Simulation summary

Formula  Symmetry  Case  Method  Remark  Result
methylated amorphous SiO2 (a model of SiOCH), with 2.8 Si-CH3 and 1.4 OH per nm²  -  reaction [C4H12NSi]* + Ru(PhEt)(Et-chd) → [C4H12NSi]Ru(PhEt)* + Et-chd (Ru(PhEt)(Et-chd) = (1-ethyl-1,4-cyclohexadiene)(ethylbenzene)ruthenium) at a full inhibitor layer of bis(dimethylamino)dimethylsilane (bound by SiMe2(NMe2)2 + H* → SiC4H12N* + C2H7N; 0.7 per nm²), 1.45 nm² cell, gas at 10 Pa  transition-state theory on optB88-vdW//r2SCAN+rVV10  not checked against measurements; from a constrained structure, not a true saddle; one patch of a glass that a learned potential made; the slab may have a lower form; with estimated vibrations  log10(k/s⁻¹) from the adsorbed state at 250 °C -14.5
metathesis reaction MoO2Cl2 + SiH(CH3)3 → MoH(O)2Cl + SiCl(CH3)3 in the gas phase  -  -  transition-state theory with Eckart tunneling on ωB97M-V//ωB97X-D3(BJ)  not checked against measurements  log10 of the per-collision reaction probability at 100 °C in the high-pressure limit -16.3; log10 of the per-collision reaction probability at 200 °C in the high-pressure limit -14.1; log10 of the per-collision reaction probability at 300 °C in the high-pressure limit -12.6; log10 of the per-collision reaction probability at 400 °C in the high-pressure limit -11.6
amorphous InGaZnO4 with an amorphous Al2O3 overlayer  -  O atom (bonded to 3 Al at 1.75 to 2.02 Å; 2.8 Å from the defect's centre; 3.1 Å into the amorphous Al2O3 from the interface) at an O vacancy (charge 0; 2.0 Å into the amorphous Al2O3 from the interface) in a stack  PBEsol ΔSCF on HSE06 geometries  atoms' shifts narrowly missed their lab check; one small model of the interface; includes a wider rearrangement of the stack; the band offset between the layers probably has the wrong sign; not converged with the cell's size  O 1s chemical shift from the average binding energy in the bulk-like region of the amorphous InGaZnO4 in the absence of the defect 0.57 eV; initial-state (IS) core-level shift ΔE_IS of O 1s, with the mean binding energy inside the defect-free amorphous InGaZnO4 taken as zero -0.56 eV
initially bare InP(110), after adsorbing 4.1 H per nm²  -  1.47 nm² cell  HSE06//r2SCAN+rVV10  r2SCAN+rVV10 missed its lab check on level shifts  highest occupied state of the slab's upper half relative to the vacuum level -5.51 eV; LUMO level of the upper half of the slab relative to vacuum -3.56 eV
Ru(Me-amd)(CO)2 adsorbed on Ru(0001)  -  Me-amd: N,N'-dimethylacetamidinate  rev-vdW-DF2  this method missed its lab check  E_form (ref. Ru(s), CH4(g), NH3(g), H2O(g), H2(g)) 5.23 eV
aqueous cleavage of the Si-O bond of SiF2-O in the ring SiF2O(SiH2O)4 (a cluster model of SiO2) by water  -  3 additional explicit water molecules, pure water, associative mechanism  ωB97M-V/SMD//B3LYP-D4  this method missed its lab check  electronic energy of the third intermediate (an adduct) with respect to the isolated reactants -18.8 kJ/mol; ΔE_el(separated reactants → TS4, Si–O scission) -17.8 kJ/mol; ΔE_elec of the product complex vs. separated reactants -24.9 kJ/mol
silver cluster (n = 6) on a bare TaN(100) substrate in the distorted cubic phase  -  most favorable adsorption geometry found, cluster unreacted with the surface  RPBE  the same calculation in r2SCAN+rVV10 missed its lab check; a larger cell may hold a lower, longer shape; a soft, vacancy-free slab, unlike the real crystal  reaction energy for cluster(N) → cluster(N−1) + isolated adatom, all adsorbed 0.51 eV
amorphous multicomponent oxide with In, Ga and Zn cations in a mole ratio of 3:1:1  -  Ga atom (bonded to 4 O; 3.75 Å from the defect) at interstitial H (charge +1; as a hydroxyl; nearest metals Zn at 2.4 Å, Zn at 2.4 Å, In at 2.6 Å, Zn at 2.8 Å and Zn at 2.9 Å)  HSE06 on r2SCAN geometries  such values missed their lab check; a learned potential made the glass  gallium-71 quadrupolar coupling C_Q -25.4 MHz
gas-phase dissociation GaMe2(OSiH3)⁺ → GaMe2⁺ + SiH3O  -  -  ωB97M-V//ωB97X-D3(BJ)  not checked against measurements  dissociation energy D_0 1.61 eV
amorphous InGaZnO4 (cooled at 3 K/ps)  -  In atom (with a share of the trapped electrons; neighbours O at 2.14, 2.18 and 2.29 Å; nearest metal In at 2.84 Å; 3.81 Å from the defect) at an O vacancy holding one H (charge -1; as H on metal; the missing O was bonded to 1 In, 1 Ga and 2 Zn; nearest metals Zn at 1.6 Å, Zn at 1.9 Å, Ga at 2.2 Å, In at 2.6 Å and Ga at 3.0 Å)  HSE06 ΔSCF on r2SCAN geometries  not checked against measurements; a learned potential made the glass; metals trap two of the electrons, and in HSE06 such forms are almost never as stable as charge +1; without the cell's charged background, about 0.2 eV higher per unit of positive charge  In 3d binding energy relative to the average for indium in the defect-free film -0.33 eV
dissociative electron attachment to gas-phase MoF6 yielding MoF5⁻ + F  -  -  r2SCAN-D4//ωB97X-D3(BJ)  not checked against measurements  thermochemical onset at 0 K 1.28 eV
a free-standing (110) film of 3 cation layers cut from non-polar orthorhombic (Pbcn) ZrO2  -  indexed on a 5.0 × 5.6 × 5.2 Å cell, bare  r2SCAN+rVV10  not checked against measurements; the Pbcn crystal isn't quite a minimum; it may have no barrier to the lower form; only metastable  surface energy γ (mean of both faces) 1.64 J m⁻²; ΔE_tot w.r.t. the bulk P21/c phase 810.8 meV per cation; excess energy over the most stable geometry identified for the same slab 12 meV per cation; absolute value of the vacuum-level discontinuity across the film 0.01 eV
free pair of neutral tin and thallium atoms  -  lowest-lying state found, classical elastic scattering, repulsive part of the interaction, Tl initially at rest, vs. Sn lab kinetic energy  scalar-relativistic r2SCAN  not checked against measurements  elastic stopping cross section at 158 eV 431 eV Å²; elastic stopping cross section at 474 eV 861 eV Å²; elastic stopping cross section at 1581 eV 1660 eV Å²; elastic stopping cross section at 4742 eV 2800 eV Å²
La-substituted Al0.83Sc0.17N in the zinc blende structure, with a La cation site fraction of 8.33%  -  σ = 0, single SQS configuration, Al36Sc8La4N48  r2SCAN+rVV10  not checked against measurements  ΔE relative to wurtzite 68.2 meV per formula unit
uncovered W(100) substrate  -  one impact of a neutral 15 eV He atom, incidence ⊥ surface, two top-layer W atoms 1.41 and 1.74 Å off the incident axis, slab T = 0 K, depth from the top host atom (+ below, − above)  r2SCAN molecular dynamics  one trajectory, not a mean  depth of the incident particle at 0.5 fs -3.22 Å; depth of the incident particle at 2.9 fs -2.57 Å; depth of the incident particle at 5.4 fs -1.92 Å; depth of the incident particle at 7.8 fs -1.27 Å; depth of the incident particle at 10.5 fs -0.63 Å; depth of the incident particle at 13.5 fs 0.00 Å
WSi2  I4/mmm  W randomly substituted for Si, 12.2 defects per 100 lattice sites, i.e. 18% of the Si sublattice  DFT-PBEsol  a cell changed shape, which a film might not allow  theoretical density 11.8 g cm⁻³; volume change relative to the perfect crystal with the same number of lattice sites (uncertainty at least 0.5 percentage points) 4.7 %
clean β-Si3N4(0001)  -  etch step *NH2 + *NH → *N + NH3(g) (NH3 forming from NH2 and a neighbouring NH; once the site has reacted with 3 HCl), 1.50 nm² supercell  ωB97M-V//r2SCAN+rVV10  not checked against measurements; the initial surface may have a lower form; the surface is metastable, as it has a lower form  ΔE_rxn (to separated products) 1.77 eV; ΔE_rxn before desorption of the products -0.36 eV
gaseous PH2(tBu)  -  name: (tert-butyl)phosphine  binary-encounter-Bethe (BEB) theory on Hartree-Fock orbitals with an ωB97M-V threshold  not checked against measurements  maximum of the total ionization cross section σ_ion(E) for electron collisions 14.8 Å²; electron energy at the peak of the ionisation cross section 70 eV
F at the Mo(110)/TiN(111) coincidence interface with Ti-terminated TiN  -  1 solute per 0.98 nm², 14:13 surface unit cell match, twist angle 0.8°, TiN strain 0.2% and -2.7%  DFT-PBEsol  the same calculation in r2SCAN missed its lab check; an idealized interface, with no sites tried inside the TiN  free-surface minus interface segregation energy per solute atom (Rice-Wang, negative = embrittling), with the solute on the TiN fracture surface -3.69 eV
an isolated pair of neutral Y and Cs atoms  -  lowest electronic state found, positive if the Cs end is positive  scalar-relativistic r2SCAN  -  dipole moment at R = 0.8 Å 1.57 D; dipole moment at R = 0.9 Å 2.57 D; dipole moment at R = 1 Å 2.86 D; dipole moment at R = 1.1 Å 2.68 D; dipole moment at R = 1.2 Å 1.55 D; dipole moment at R = 1.3 Å 0.55 D
Cu  Fm-3m  Ru-S complex formed by replacing two Cu atoms with one Ru and one S, periodic simulation cell of 108 sites  DFT-r2SCAN  -  d(Ru–S) in the lowest-energy structure found 2.30 Å
polar orthorhombic HfO2  Pca21  hafnium-site vanadium  DFT-HSE06  this method missed its lab check on levels  free-to-bound emission linewidth at room temperature (electron capture in charge state 0) 0.84 eV
a 5-layer stack of WS2 in AbA CaC BcB AbA BaB stacking  -  sites lettered from the bottom, anions in capitals  DFT (LDA)  not checked against measurements  lattice constant (fixed at the monolayer value) 3.131 Å; Δφ (electrostatic potential in vacuum, above minus below) 237.4 mV; out-of-plane 2D polarisation (positive upwards) 2.102 pC/m
gas-phase dissociative electron attachment e⁻ + Si(NMe2)(OMe) → Si(NMe2) + OCH3⁻  -  -  r2SCAN-D4//ωB97X-D3(BJ)  not checked against measurements  thermochemical onset at 0 K 2.91 eV
wurtzite Al0.67Sc0.33N(0001) capacitor with short-circuited Pt(111) electrodes  -  8 cation planes thick, ordered alloy with zigzag chains of the rarer cation, at -2% biaxial strain, fcc Pt strained to fit the film, abrupt single-domain model, at the interface that the polarization points toward  r2SCAN+rVV10  not checked against measurements  number of contacts from film Al to electrode Pt, normalized by interface area 7.5 per nm²; d_min(Al_film–Pt_electrode) 2.52 Å; interatomic distance averaged over Al(film)···Pt(electrode) contacts 2.53 Å; number of contacts from film Sc to electrode Pt, normalized by interface area 15.1 per nm²; d_min(Sc_film–Pt_electrode) 2.70 Å; interatomic distance averaged over Sc(film)···Pt(electrode) contacts 3.08 Å
reaction MoCl4(g) + 2 chd(g) → Mo(s) + 2 C6H6(g) + 4 HCl(g)  -  chd: 1,3-cyclohexadiene  optB88-vdW//rev-vdW-DF2  this method missed its lab check, putting depositions too far uphill  electronic energy of reaction 0.35 eV; Δ_rG at 200 °C, p_i = 1 bar for every gas -1.69 eV; Δ_rG at 300 °C, p_i = 1 bar for every gas -2.04 eV; Δ_rG at 400 °C, p_i = 1 bar for every gas -2.39 eV
amorphous multicomponent oxide with In, Ga and Zn cations in a mole ratio of 2:1:2  -  O atom (bonded to 1 In, 1 Ga and 1 Zn at 1.92 to 2.04 Å), pristine, quenched model 2  HSE06 on r2SCAN geometries  such values missed their lab check; a learned potential made the glass  ¹⁷O C_Q 3.09 MHz
interstitial H in amorphous In-Ga-Zn oxide (In:Ga:Zn = 1:4:1)  -  charge -1, as a hydroxyl whose O is bonded to Ga at 1.96 Å, Zn at 2.01 Å, Ga at 2.13 Å, with the next O 1.62 Å from H  DFT-r2SCAN  a learned potential made the glass; this method's wavenumbers just missed their lab check  O-H stretching vibration wavenumber without anharmonic correction 3273 cm^-1; O–H bond distance 0.983 Å; Bader charge of the hydrogen atom 0.61 e
cleavage of fluorine from surface-bound PF2, with PF and F both staying adsorbed, on RuAl(100) terminated by aluminum  -  -  harmonic transition-state theory on rev-vdW-DF2  this method missed its lab check on barriers; further bonds break past the saddle  log10 of the forward rate coefficient in s⁻¹ at 200 °C 10.8; log10 of the forward rate coefficient in s⁻¹ at 300 °C 11.1; log10 of the forward rate coefficient in s⁻¹ at 400 °C 11.3; log10 of the reverse rate constant in s⁻¹ at 300 °C, per site at unit coverages -3.3
gas-phase dissociative electron attachment e⁻ + ZnHPh → ZnPh⁻ + H  -  -  PBE0-D3(BJ)//ωB97X-D3(BJ)  not checked against measurements  thermochemical onset at 0 K 2.12 eV
RhAl  Pm-3m  1/2[1-11](110) slip, ε_zz = −3% (z ∥ plane normal), enthalpy at the corresponding fixed σ_zz  PBEsol on r2SCAN geometries  not checked against measurements; the energy rises all the way to the end  γ_us (normal relaxation only) 1634 mJ/m²
amorphous In-Ga-O with In:Ga = 1:1  -  In atom (neighbours O at 2.12, 2.12, 2.14 and 2.27 Å; H at 1.78 and 2.34 Å; nearest metal Ga at 3.07 Å; 1.78 Å from the defect) at an O vacancy holding two H (charge 0; as two H on metals; the missing O was bonded to 2 In and 1 Ga; nearest metals Ga at 1.9 Å, In at 2.1 Å, In at 2.2 Å, Ga at 3.6 Å and In at 3.7 Å)  r2SCAN ΔSCF  not checked against measurements; a learned potential made the glass  In 3d binding energy relative to the average for indium in the defect-free film -0.14 eV